First-principles data

[PBEsol] AuV4SiC2 in P-6m2, neutral vanadium-on-Au antisite defect, 32-atom host supercell: density of electronic states g(E) within roughly 0.4 eV on either side of the Fermi level = 0.699 states/eV per atom
[r2SCAN] In5Pt in C2/m, Sn replacing In (site 3 of 4), site fraction 1/20: density of electronic states g(E) within roughly 0.4 eV on either side of the Fermi level = 0.258 states/eV per atom